a parallel bilayer of GaSe with its upper layer shifted 5/12 of the cell's long diagonal from AbbA AbbA stacking (under a vertical pressure of 4 GPa, sites lettered from the bottom, anions in capitals, AbbA BccB is at 1/3) was studied in r²SCAN+rVV10 (remark: not checked against measurements), where its enthalpy (energy) relative to the AbbA BccB stacking equals 25.69 meV per unit cell, its interlayer spacing d (between the facing atomic planes) equals 2.897 Å and its Δφ (electrostatic potential in vacuum, above minus below) equals -29.8 mV.